Calculated properties

| compound | space group | case | functional | remark | result |
|---|---|---|---|---|---|
| α-aluminium oxide | R-3c, #167 | hydrogen–carbon defect pair (H(i)–C(O)), charge 0, C1 symmetry, local vibrational mode: the highest of 2, mainly a stretch of C-H | PBEsol at r2SCAN's lattice | - | harmonic wavenumber 3018 cm-1 |
| near-interfacial O_i defect in an a-HfO2/a-In3GaZn2O8 stack | - | 2.8 Å into the amorphous HfO2 from interface 1, bonded to 3 Hf + 1 O at charge +2, bonded to 3 Hf at charge -2 | TASK | one site in one model; the defect moves or rebonds away from this site; a charge may be bound only by the small cell; the same calculation in HSE06 missed its lab check | effective correlation energy U (charge +1) 0.16 eV; effective correlation energy U (charge 0) 1.67 eV |
| unsaturated bond on a C atom bonded to three Si atoms, close to the interface of SiO2 on 4H-SiC(11-20) | - | 0.8 Å into the 4H-SiC from interface 2, total charge 0, reaction: C• + H2 → C-H + H | r2SCAN + transition-state theory with a kT/h prefactor | one path at one site in one model; the same calculation in HSE06 missed its lab check | log10 of the zero-point-corrected forward rate per second (at 125 °C) 2.4; log10 of the zero-point-corrected forward rate per second (at 400 °C) 6.9; log10 of the zero-point-corrected reverse rate per second (at 125 °C) 6.3; log10 of the zero-point-corrected reverse rate per second (at 400 °C) 9.2 |
| polar o-phase (Pca21) Hf0.5Zr0.5O2 (010) film with 6 layers of metal ions and vacuum on both sides | - | polar axis c, Hf and Zr in alternate planes, at +1.5% biaxial strain, bare | PBEsol in Quantum ESPRESSO on r2SCAN+rVV10 geometries | not checked against measurements; it may have no barrier to the lower form; only metastable | surface energy (mean of both faces, relative to the equally strained crystal) 1.73 J/m2 |
| dimerized Si(100) (2×1) with a monolayer of Cl, one on each dimer atom | - | C atom (in CH3; bonded to 3 H, and to Si of the surface) of reacted InMe3 (split into C2H6ClIn (with Cl from the slab, with no bond to the surface) and CH3 (on Si)), coverage 0.85 per nm² | r2SCAN+rVV10 | other products may be lower | bond length C-H 1.09 Å; bond length C-Si (to the surface) 1.88 Å; height above the adsorbate-free surface's top heavy atom -0.1 Å |
| low-density a-InGaZnO4 (ρ = 5.53 g/cm³) | - | O atom (bonded to 2 In, 1 Ga and 1 Zn at 1.95 to 2.37 Å), defect-free, quenched sample 7 | HSE06 on r2SCAN geometries | such values missed their lab check; a learned potential made the glass | quadrupole coupling C_Q of ¹⁷O 3.02 MHz |
| isolated Xe atom on a suspended pristine bilayer of hexagonal SiO2 | - | - | rev-vdW-DF2 on r2SCAN+rVV10 geometries | r2SCAN+rVV10 missed its lab check on the few such cases measured; partly strain, at r2SCAN+rVV10's lattice constant | energy relative to the free gas (at the transition state for passing through) 3.06 eV; barrier to pass through the sheet from its physisorption well 3.20 eV; barrier from its well within the opening to the highest point of its way through 2.11 eV |
| wurtzite-type BeO | - | stress-free, single domain | r2SCAN+rVV10 | - | clamped-ion piezoelectric constant e33 -0.59 C/m²; internal-strain part of the piezoelectric constant e33 0.88 C/m²; clamped-ion elastic constant C33 525 GPa |
| metallic rhodium (Rh) | Fm-3m, #225 | Te replacing Rh at the peak of the γ-surface path for a 1/6[11-2] displacement on (111) | r2SCAN | - | Bader charge of Te (on the site nearest the fault plane) 0.43 e; distance from Te to its nearest atom (on the site nearest the fault plane) 2.668 Å; Bader charge of Te (far from the fault) 0.44 e; distance from Te to its nearest atom (far from the fault) 2.723 Å; relaxation volume (far from the fault) 6.0 Å³ |
| neutral C atom interacting with a neutral I atom in vacuum | - | lowest electronic state found | scalar-relativistic r2SCAN | the basis may hold a barely bound electron too tightly | highest occupied orbital energy (0.15 Å apart) -0.79 eV |
| cubic boron monoarsenide | - | interstitial hydrogen (H(i)), charge -1, no free-carrier scattering, 1e20 defects/cm³ | PBEsol (partly with r2SCAN force constants) + T-matrix and Boltzmann transport | the same calculation in r2SCAN missed its lab check on dopants that give free carriers; from a small supercell, whose images affect the defect strongly | mean phonon-defect scattering rate from the force-constant change alone (1.5 THz) 0.26 ns⁻¹; mean phonon-defect scattering rate from the force-constant change alone (2 THz) 0.90 ns⁻¹; mean phonon-defect scattering rate from the force-constant change alone (3 THz) 7.2 ns⁻¹; mean phonon-defect scattering rate from the force-constant change alone (4 THz) 36 ns⁻¹; mean phonon-defect scattering rate from the force-constant change alone (6 THz) 35 ns⁻¹; mean phonon-defect scattering rate from the force-constant change alone (8 THz) 31 ns⁻¹ |
| the aqueous cleavage of the Si-N bond of Si(NHSiH3)(OSiH3)(OH)-NHSiH3 (a cluster model of silicon oxynitride) by F⁻ | - | 3 further explicit waters, etchant at 1 mol/L, associative path | r2SCAN-D4/SMD//B3LYP-D4 | this method missed its lab check | Gibbs energy of the reactant complex relative to the separated reactants (25 °C) 15.2 kJ/mol; Gibbs energy of the first transition state relative to the separated reactants (Si-F forms, 25 °C) 37.3 kJ/mol; Gibbs energy of the first intermediate relative to the separated reactants (adduct, 25 °C) 17.6 kJ/mol; Gibbs energy of the second transition state relative to the separated reactants (H transfer, 25 °C) 50.8 kJ/mol; Gibbs energy of the second intermediate relative to the separated reactants (adduct, 25 °C) 48.9 kJ/mol; Gibbs energy of the third transition state relative to the separated reactants (Si-N breaks and H transfer, 25 °C) 46.4 kJ/mol |